Sc3IrGe3 [Cmcm] / r2SCAN / V/N 18 Å³ per atom
orthorhombic Li5VCl8 (lithium vanadium chloride) [No. 65] / r2SCAN+U / V/N 19 Å³ per atom
orthorhombic LiMnIn2Cl5 (lithium manganese indium chloride) [No. 36] / r2SCAN+U+rVV10 / V/N 25 Å³ per atom
orthorhombic SrRu2Ge2 (strontium ruthenium germanide) [No. 70] / r2SCAN / V/N 20 Å³ per atom
trigonal Pt2SnSe3 (platinum tin selenide) [No. 164] / r2SCAN / V/N 22 Å³ per atom
monoclinic Na2Ca3HfO6 (sodium calcium hafnium oxide) [No. 12] / r2SCAN / V/N 13 Å³ per atom
CaPd2Sn [Pmmn] / r2SCAN / V/N 21 Å³ per atom
monoclinic Sc2Nb2C3 (scandium niobium carbide) [No. 12] / r2SCAN / V/N 13 Å³ per atom
triclinic Rb2YNp3O12 (rubidium yttrium neptunium oxide) [No. 2] / r2SCAN+U / V/N 19 Å³ per atom
Mg2Pd3Ga2 [C2/m] / r2SCAN / V/N 16 Å³ per atom
rhombohedral Y3Cu2Zn7 intermetallic [No. 166] / r2SCAN / V/N 17 Å³ per atom
cubic Ca11Ga7 intermetallic [No. 225] / r2SCAN / V/N 29 Å³ per atom